In₄Al₂P₃Sb₃ in P3m1, +2.25% axial strain in the [0001] direction
functional: PBEsol
mean transverse strain: -0.493 %

Rb₂Sn₂H₅Br in P4/mmm
functional: PBE
volume: 22.7 Å³ per atom